According to LAK on r²SCAN geometries, an In atom (bonded to 5 O; 2.54 Å from the defect) at interstitial H (charge -1; as a hydroxyl; nearest metals Zn at 2.4 Å, In at 2.5 Å, Zn at 2.6 Å, Zn at 3.0 Å and In at 3.0 Å) in In-Ga-Zn oxide (amorphous, 2:1:2 metal atomic ratio) (remark: such values missed their lab check, which had only other elements; a learned potential made the glass; it may ionize in a larger cell; metals trap two of the electrons, and in HSE06 such forms are almost never as stable as charge +1; includes a lasting rearrangement of the glass) has a ¹¹⁵In quadrupolar coupling constant C_Q of 189 MHz.
At the LAK on r²SCAN geometries level, an In atom (bonded to 6 O at 2.15 to 2.27 Å) in In-Ga-Zn oxide (amorphous, 2:3:1 metal atomic ratio) (pristine, quenched model 5) (remark: such values missed their lab check, which had only other elements; a learned potential made the glass) shows a ¹¹⁵In quadrupolar coupling constant C_Q of -133 MHz.
According to LAK on r²SCAN geometries, an In atom (bonded to 6 O; 3.22 Å from the defect) at interstitial H (charge +1; as a hydroxyl; nearest metals Ga at 2.4 Å, Ga at 2.5 Å, Ga at 2.5 Å, Ga at 2.6 Å and In at 3.2 Å) in amorphous indium gallium oxide with an atomic In:Ga ratio of 1:1 (remark: such values missed their lab check, which had only other elements; a learned potential made the glass) has a ¹¹⁵In quadrupolar coupling constant C_Q of -50 MHz.
At the LAK on r²SCAN geometries level, an In atom (bonded to 6 O at 2.06 to 2.38 Å) in amorphous indium gallium oxide with an atomic In:Ga ratio of 1:2 (pristine, quenched model 6) (remark: such values missed their lab check, which had only other elements; a learned potential made the glass) shows a ¹¹⁵In quadrupolar coupling constant C_Q of -314 MHz.